DFT results

[r2SCANh] tetragonal ZnSr4S5 (space group No. 139): theoretical bandgap = 2.60 eV
[HISS] trigonal Mo2WSe2Te4 (space group No. 156), -2% biaxial strain in the (0001) plane: theoretical smallest direct gap = 1.144 eV
[r2SCAN+rVV10] rhombohedral ZnCo4Mn3 (space group No. 166): DOS within ~0.2 eV of E_F = 0.917 states/eV per atom, spin polarisation in the vicinity of the Fermi level = 4.46 %, highest spin moment of any atom = 3.118 μB
[PBEsol] cubic Cu6Si2N (space group No. 225): lowest optical-branch frequency at the BZ center (negative for an imaginary mode) = 27.26 cm⁻¹
[PET-OMAD-S (machine-learned potential)] orthorhombic Zn2Y3 (space group No. 65): ΔE_f = -0.23 eV/atom
[r2SCAN] tetragonal Zn4KSb3 (space group No. 123): mean atomic volume = 26.4 Å³ per atom
[r2SCAN] rhombohedral AlScPAs (space group No. 160), -0.5% biaxial strain in the (11-20) plane: theoretical smallest direct gap = 1.798 eV
[PET-OMat-S (machine-learned potential)] hexagonal AlCuNiZr (space group No. 187): bulk modulus B_0 = 128 GPa
[r2SCAN] monoclinic Na2HOCl (space group No. 11): static ε_r = 6.2
[r2SCAN] cubic Tl3OI (space group No. 221): ΔE_f = -0.52 eV/atom
[PBEsol] monoclinic GaAgCaTe3 (space group No. 8): lowest optical-branch frequency at the BZ center (negative for an imaginary mode) = 17.88 cm⁻¹
[AM05] trigonal PdCs2F6 (space group No. 164), at 5 GPa: theoretical smallest direct gap = 2.253 eV
[PBEsol] rhombohedral Al5P3BiSb (space group No. 160), +1.8% shear strain between [1-100] and [0001] (remark: without LO-TO splitting): highest phonon wavenumber at q = 0 (without LO–TO splitting) = 433 cm⁻¹
[PBEsol] rhombohedral SnCdPb2Se4 (space group No. 166): shear modulus (VRH average) = 24.51 GPa, E_VRH = 64.52 GPa, C11 = 88.57 GPa, C12 = 41.34 GPa, C13 = 46.24 GPa, C33 = 81.41 GPa
[PBEsol] tetragonal HgAu2SiS4 (space group No. 121): mean atomic volume = 21.5 Å³ per atom
[PBEsol] CaRh3Ga2 (space group P6/mmm), on the lattice of LaRh3Ga2: directionally averaged bare plasma frequency = 5.162 eV, ab-plane unscreened plasma frequency = 3.417 eV, c-axis Drude plasma frequency = 7.521 eV, directionally averaged resistivity–mean free path product = 11.67 10⁻¹⁶ Ω m², bulk resistivity × MFP, basal plane = 21.02 10⁻¹⁶ Ω m², ρ_0 × λ (∥ c) = 6.174 10⁻¹⁶ Ω m²